Computed values

formula & symmetry & functional & remark & result \\
\hline
hexagonal Sn₂SbI & P6̄m2, no. 187 & r2SCAN meta-GGA & - & DOS near EF (about ±0.2 eV) 0.138 states/eV per atom; Hill-averaged Poisson ratio 0.297; vL (polycrystal) 3.007 km/s; transverse sound velocity vt of the polycrystalline aggregate 1.617 km/s; elastic Debye temperature θD 165.5 K \\
AlVO4 & Cmmm & DFT (PBEsol) & doubtful: the gap is so narrow that the bands may be inverted & reciprocal of the direction-averaged inverse hole effective mass 1.682 mₑ \\
trigonal NbSi₅C₆ & P3m1, no. 156 & RPBE & doubtful: it includes the strain energy of another functional's geometry & enthalpy of formation -0.10 eV per atom \\
Cu2ClBr & R-3m & GFN1-xTB (tight binding) & - & c33 97.83 GPa; c44 27.69 GPa; Hill-averaged Poisson ratio 0.360; vL (polycrystal) 4.418 km/s; transverse sound velocity vt of the polycrystalline aggregate 2.067 km/s; elastic Debye temperature θD 263.2 K \\